Simulation summary

formula	space group	case	functional	remark	magnetic moment [μB/atom]
tetragonal Pb3V2O7	I4/mmm	-	SOGGA11	-	0.08
cubic TaCo	Pm-3m	-1% biaxial strain in the (001) plane	SOGGA	not the ground state	0.69